First-principles data

formula, system, theory, remark, result
wurtzite AlN co-doped with Ca (8.33% of cation sites) and Zr (8.33% of cation sites), "(0001) film at +1% biaxial strain, one quasi-random Al40Ca4Zr4N48 cell, single domain", DFT (PBEsol), not checked against measurements, "e33 piezoelectric coefficient 2.11 C/m²; e31 piezoelectric coefficient -0.64 C/m²; e15 piezoelectric coefficient -0.30 C/m²; thin-film piezoelectric stress constant e31,f (clamped) -1.63 C/m²"
wurtzite AlN with Mg on 8.33% of the cation sites and Zr on 8.33% of the cation sites, "(0001) film at +1% biaxial strain, one quasi-random Al40Mg4Zr4N48 cell, single domain", DFT (r2SCAN), not checked against measurements, "e33 piezoelectric coefficient 2.10 C/m²; e31 piezoelectric coefficient -0.59 C/m²; e15 piezoelectric coefficient -0.24 C/m²; thin-film piezoelectric stress constant e31,f (clamped) -1.43 C/m²"
"ZrO2, polar orthorhombic Pca21 structure, O sublattice 6.25% vacant with no charge compensation", "stress-free, Zr32O60 cell, single domain, axis 1 the long one and 3 along the polarization as counted from fluorite", DFT (PBEsol), not checked against measurements, e33 piezoelectric coefficient -2.34 C/m²; e31 piezoelectric coefficient -1.20 C/m²; e32 piezoelectric coefficient -1.64 C/m²; e15 piezoelectric coefficient -0.20 C/m²; e24 piezoelectric coefficient 0.72 C/m²
wurtzite AlN:Ge with 6.25% cation-site substitution and 2.08% of cation sites vacant for charge compensation, "stress-free, one quasi-random Al44Ge3N48 cell, single domain", DFT (r2SCAN), not checked against measurements, "e33 piezoelectric coefficient 1.51 C/m²; e31 piezoelectric coefficient -0.62 C/m²; e15 piezoelectric coefficient -0.30 C/m²; thin-film piezoelectric stress constant e31,f (clamped) -1.04 C/m²"